First-principles data

At the r2SCAN+rVV10 level, monoclinic Tl2MnCl4 (space group No. 11) shows a site magnetic moment (max.) of 4.19 μB, a net magnetization of 0.00 T and an energy of the lowest non-ferromagnetic order relative to the ferromagnetic state of -2 meV per magnetic atom.